Calculated properties

| compound | space group | system | theory | remark | isotropic ²⁹Si hyperfine coupling a [MHz] | axial ²⁹Si hyperfine coupling b (A∥ = a + 2b) [MHz] |
|---|---|---|---|---|---|---|
| 4H-SiC | P63mc | vanadium (V, which isn't a vacancy) on Si's site next to interstitial H, 4H polytype, charge -2, spin 1, on the quasi-cubic site of Si, about Cs symmetry, nucleus: Si with 4 C at 1.82 to 1.91 Å, 3.08 Å from the atom with the most spin, mean of 2 alike | HSE06 hybrid DFT | the isotropic part lacks core polarization | -14.4 | -0.84 |
| diamond cubic Si | Fd-3m | pair made of substitutional Pt and substitutional S, charge 0, spin 1, about C3v symmetry, nucleus: Si with 1 Pt at 2.32 Å and 3 Si at 2.34 to 2.36 Å, 2.32 Å from the atom with the most spin, mean of 3 alike | PBEsol on HSE06 geometries | the ground state is unsure; a mean over unlike nuclei or directions; not a gapped ground state in this method; sensitive to the k-mesh; rough, as it's sensitive to the k-mesh; the isotropic part lacks core polarization | -23.7 | -4.94 |